Calculated properties

WO3 with an amorphous structure, reaction W-O + HBr → W-Br + H-O of one molecule with one W-O bond, lowest obtained in a survey of bonds of the same type
functional: rev-vdW-DF2 on r²SCAN+rVV10 geometries
remark: barely checked against measurements; a learned potential made the glass; its cells are open ones, with large voids; probably about 0.2 eV too low, to judge by coupled cluster on molecules; the search is unsure in glasses with a metal; the molecule may have easier ways to react; the attacked bond doesn't fully break
energy of the activated complex relative to the free gas and the bare glass: -0.14 eV

Hf2Si2O5N2 with an amorphous structure, reaction Si-O + H2 → Si-H + H-O of one molecule with one Si-O bond, site selected as typical, Si–O distance 1.63 Å, first shell of 1 O and 3 N for the attacked Si and 2 Si for the leaving O, Si–O–Si = 132°
functional: rev-vdW-DF2 on r²SCAN+rVV10 geometries
remark: barely checked against measurements; a learned potential made the glass; probably about 0.2 eV too low, to judge by coupled cluster on molecules; the search is unsure in glasses with a metal; the highest of 2 saddles; the attacked bond doesn't fully break; a higher saddle may lie on the way; the search may have missed a lower form
energy of the activated complex relative to the free gas and the bare glass: 2.35 eV
activation barrier ΔE‡ referenced to the molecule's most stable precursor state at the bond: 2.51 eV

GeSe2 with an amorphous structure, reaction Se-Se + H2S → Se-SH + H-Se of one molecule with one Se-Se bond, at one 2.36 Å bond picked as typical, with the attacked Se bonded to 1 Se and 1 Ge, and the leaving Se to 1 Ge and 1 Se at an angle of 98° to the bond
functional: PBE0-D3(BJ) on r²SCAN+rVV10 geometries
remark: barely checked against measurements; a learned potential made the glass; other bonds change too; probably about 0.2 eV too low, to judge by coupled cluster on molecules; the highest of 2 saddles
energy of the activated complex relative to the free gas and the bare glass: 1.68 eV
activation barrier ΔE‡ referenced to the molecule's most stable precursor state at the bond: 2.02 eV